First-principles data

We ran DFT (r2SCAN) on interstitial O in amorphous InGaZnO4 (at a site where it rests at charge 0 as a peroxide ion, with O bonded to Ga at 1.86 Å, and O bonded to Zn at 2.01 Å, In at 2.15 Å) (remark: a learned potential made the glass; not checked against measurements, and a related check on crystals missed; the RPA puts such levels lower in energy; one site in one model) and found that its (0/-2) level's depth below the conduction band minimum is 0.79 eV.